First-principles data

At the r2SCAN level, CaZnO<sub>2</sub> [Pnma, #62] shows a volume of 11.9 Å³ per atom.
At the r2SCAN level, MoRu<sub>2</sub>Si [P4/mmm, #123] shows a volume of 13.4 Å³ per atom.
According to r2SCAN, TiRu2NiAlSi [I4mm] has a volume of 12.9 Å³ per atom.
According to BEEF-vdW, HfTi<sub>2</sub>S<sub>3</sub>Se<sub>3</sub> [Cm, #8] has a volume of 23.7 Å³ per atom.
At the PET-MAD-S 1.6 (machine-learned potential) level, MgSc3Ir2 [P4/mmm] shows a volume of 19.3 Å³ per atom.
At the r2SCAN level, Pb<sub>2</sub>SnSSe<sub>2</sub> [P-3m1, #164] shows a volume of 27.8 Å³ per atom.
According to r2SCAN, W<sub>3</sub>Si<sub>4</sub> [I4/mmm, #139] has a volume of 13.7 Å³ per atom.
According to PBEsol, Co<sub>2</sub>Cu<sub>3</sub> [C2/m, #12] has a volume of 10.9 Å³ per atom.
At the PBEsol level, Hf<sub>3</sub>PdNiCuAl<sub>3</sub> [P-6, #174] shows a volume of 16.1 Å³ per atom.
According to PET-MAD-S 1.6 (machine-learned potential), Hf2Nb2CN2 [Imm2] has a volume of 12.8 Å³ per atom.
According to SG4, Pb2Sn2SeSTe2 [Pmm2] has a volume of 28.9 Å³ per atom.
According to r2SCAN+SOC, LaIr2B2C [I4/mmm] has a volume of 13.1 Å³ per atom.
At the PET-OMAD-S (machine-learned potential) level, Mg<sub>2</sub>La<sub>8</sub>Ag<sub>4</sub>ZnCu [P2/m, #10] shows a volume of 26.7 Å³ per atom.
According to HSE06, Zn<sub>6</sub>Hg<sub>2</sub>S<sub>6</sub>TeSe [Imm2, #44] has a volume of 22.8 Å³ per atom.
At the MACE-MPA-0 (machine-learned potential) level, Zr<sub>2</sub>Ta<sub>3</sub>Ge<sub>4</sub> [P2<sub>1</sub>/c, #14] shows a volume of 17.8 Å³ per atom.
At the r2SCAN+D3(BJ) level, V<sub>2</sub>Sn<sub>3</sub>Se<sub>10</sub> [C2/m, #12] shows a volume of 24.3 Å³ per atom.